Simulation summary

Calculations on an Al atom (bonded to 5 O at 1.84 to 1.94 Å and 1 N at 2.11 Å; 2.0 Å into the amorphous Al2O3 from the electrode's outer plane) in a stack of amorphous Al2O3 between TiN(001) electrodes with 5.2 more O per nm² with LAK ΔSCF on r2SCAN geometries (remark: atoms' shifts narrowly missed their lab check; one small model of the interface; the stack has a lower, rebuilt form; the oxide's binding energies are probably too high) yield a core-level Al 2p binding energy (from the Fermi level, calibrated to one measured line) of 74.49 eV.
With LAK ΔSCF on r2SCAN geometries, we obtain for an Al atom (bonded to 1 O at 1.83 Å and 6 Ti at 2.71 to 3.16 Å; in the electrode's outer plane) in a stack of amorphous HfO$_2$ layer between (001)-oriented Ti$_3$AlC electrodes (remark: atoms' shifts narrowly missed their lab check; one small model of the interface; the stack's own moments are left out) a core-level Al 2p binding energy (from the Fermi level, calibrated to one measured line) of 72.68 eV.
With r2SCAN ΔSCF on HSE06 geometries, we obtain for the mean line of the regular Al atoms inside the Al0.25Ga0.75N in a stack of Al$_{0.25}$Ga$_{0.75}$N/SiO$_2$ heterostructure formed on the polar surfaces of Al$_{0.25}$Ga$_{0.75}$N (remark: one small model of the interface) a core-level Al 2p binding energy (from the valence band maximum of Al0.25Ga0.75N, calibrated to one measured line) of 72.07 eV.
With PBEsol ΔSCF on r2SCAN geometries, we obtain for an Al atom (bonded to 6 O at 1.79 to 2.27 Å; 3.9 Å into the amorphous Al2O3 from the electrode's outer plane) in a stack of amorphous Al$_2$O$_3$ film between (111)-oriented platinum electrodes (remark: atoms' shifts narrowly missed their lab check; one small model of the interface; the oxide's binding energies are probably too high) a core-level Al 2p binding energy (from the Fermi level, calibrated to one measured line) of 73.93 eV.
With HSE06 ΔSCF on HSE06+D3(BJ) geometries, we obtain for the mean line of the regular Al atoms inside the amorphous Al2O3 in a stack of non-crystalline Al$_2$O$_3$ on top of a single MoS$_2$ monolayer (remark: one small model of the interface) a core-level Al 2p binding energy (from the valence band maximum of monolayer MoS2, calibrated to one measured line) of 72.83 eV.